DFT results

baddeleyite (zirconium oxide), silicon at the zirconium position (SiZr), charge 0, atom: O with 3 Zr at 2.09 to 2.15 Å, 3.0 Å from the defect | r2SCAN meta-GGA | net Bader charge on O in the ground state -1.30 e | Δq_Bader(O) relative to the pristine bulk 0.06 e
bare h-La2O3(0001), surface O atom (bonded to 6 La; 1.9 Å below the adsorbate-free surface's top heavy atom) beside the adsorbed product of the step Hf(NMe2)4 → Hf(NMe2)3* + NMe2*, areal coverage of 0.83 per square nanometer | r2SCAN on r2SCAN+rVV10 geometries (remark: the product may have lower forms; a little less sure, as it converged slowly) | Bader charge on O in the core-hole state, including the charge of the hole -0.87 e
bare, unpassivated (001) surface of the monoclinic polymorph of HfO2, O atom (bonded to Mo, and to Hf of the surface) of intact adsorbed MoO2Cl2, areal coverage of 0.95 per square nanometer | r2SCAN on r2SCAN+rVV10 geometries (remark: the surface is metastable, as it has a lower form; partly dissociated, with a bond stretched by over 18%; at best metastable, as a reacted form is lower; a bond of the surface opens) | O Bader charge (ground state) -1.08 e | Bader charge on O in the core-hole state, including the charge of the hole -0.69 e | core-hole-induced increase in the adsorbate's Bader electron count (overestimates CT) 0.32
single O atom inserted into amorphous Ta75Si25, in one cell, at the highest saddle of the easiest endless path, with nearby atoms Ta 2.02, Ta 2.10, Ta 2.19, Ta 2.57 Å away | r2SCAN meta-GGA (remark: a learned potential made the glass) | net Bader charge of the oxygen atom -1.29 e | approximate partial volume of O 6.6 Å³ | largest single-atom displacement in the host matrix (species: Si) 0.42 Å
Mo(110) with one threefold-site O atom per two top-layer Mo atoms (2×1 periodicity), surface O atom (bonded to 3 Mo, and to Si of the adsorbate; 0.3 Å above the adsorbate-free surface's top heavy atom) beside reacted Si(nPr)Cl3 (split into C3H7Cl2Si (on O) and Cl (on Mo)), areal coverage of 0.89 per square nanometer | r2SCAN on r2SCAN+rVV10 geometries (remark: other products may be lower) | O Bader charge (ground state) -1.45 e | Bader charge on O in the core-hole state, including the charge of the hole -0.92 e
α-tin(II) oxide, hydrogen–hydrogen complex (H_i–H_i), q = +2 | r2SCAN meta-GGA | net Bader charge of one oxygen atom located 0.8 Å from the centre of the defect -1.32 e | net Bader charge of one tin atom located 2.0 Å from the centre of the defect 1.33 e | net Bader charge of one oxygen atom located 2.0 Å from the centre of the defect -1.34 e | net Bader charge of one tin atom located 2.1 Å from the centre of the defect 1.32 e | net Bader charge of one oxygen atom located 2.3 Å from the centre of the defect -1.31 e | net Bader charge of one tin atom located 2.8 Å from the centre of the defect 1.33 e
monoclinic indium gallium zinc oxide (P2/m), magnesium–tungsten complex (MgZn–WIn), Ga and Zn arranged in rows, +3 charge state, 6-fold oxygen-coordinated In site, bond lengths 2.15 to 2.21 Å | r2SCAN meta-GGA | net Bader charge of one oxygen atom located 3.1 Å from the centre of the defect -1.37 e | net Bader charge of one indium atom located 3.2 Å from the centre of the defect 1.94 e | net Bader charge of one zinc atom located 3.7 Å from the centre of the defect 1.33 e | net Bader charge of one oxygen atom located 3.7 Å from the centre of the defect -1.25 e | net Bader charge of one oxygen atom located 3.8 Å from the centre of the defect -1.34 e | net Bader charge of one zinc atom located 4.2 Å from the centre of the defect 1.33 e
c-indium sesquioxide, sulfur at the oxygen position (SO), charge 0, atom: O with 4 In at 2.11 to 2.25 Å, 4.3 Å from the defect | r2SCAN meta-GGA | net Bader charge on O in the ground state -1.28 e | Δq_Bader(O) relative to the pristine bulk 0.01 e
a-Al2O3 with OH coverage of 7.2 nm⁻², surface O atom (bonded to H and 2 Al; donating an H bond to O; 2.5 Å below the adsorbate-free surface's top heavy atom) beside intact adsorbed SiF4, areal coverage of 0.90 per square nanometer | r2SCAN on r2SCAN+rVV10 geometries (remark: one small patch, and a learned potential made the glass; the surface is metastable, as it has a lower form; a bond of the surface opens) | O Bader charge (ground state) -1.56 e | Bader charge on O in the core-hole state, including the charge of the hole -0.91 e
adsorbate-free β-Ga2O3(010), surface O atom (bonded to 2 Ga, and to Si of the adsorbate; 0.2 Å above the adsorbate-free surface's top heavy atom) beside the adsorbed product of the step SiMe3(NMe2) → SiMe3* + NMe2*, areal coverage of 0.73 per square nanometer | r2SCAN on r2SCAN+rVV10 geometries (remark: the surface is metastable, as it has a lower form; the product may have lower forms) | O Bader charge (ground state) -1.46 e | Bader charge on O in the core-hole state, including the charge of the hole -0.88 e
structurally distorted (100)-oriented cubic TaN with a bare surface, O atom (bonded to C; one of 2 alike) of intact adsorbed Mo(CO)6, areal coverage of 0.65 per square nanometer | r2SCAN on r2SCAN+rVV10 geometries (remark: the thin slab distorts; the surface is metastable, as it has a lower form; a charge-transfer final state, so the main line may lie higher) | Bader charge on O in the core-hole state, including the charge of the hole -0.73 e | core-hole-induced increase in the adsorbate's Bader electron count (overestimates CT) 0.87
a-SiO2 with OH coverage of 4.1 nm⁻², surface O atom (bonded to H and Si, and to Hf of the adsorbate; donating an H bond to O; 1.2 Å below the adsorbate-free surface's top heavy atom; one of 2 alike) beside intact adsorbed HfBr4, areal coverage of 0.69 per square nanometer | r2SCAN on r2SCAN+rVV10 geometries (remark: one small patch, and a learned potential made the glass; the surface is metastable, as it has a lower form) | O Bader charge (ground state) -1.48 e | Bader charge on O in the core-hole state, including the charge of the hole -0.90 e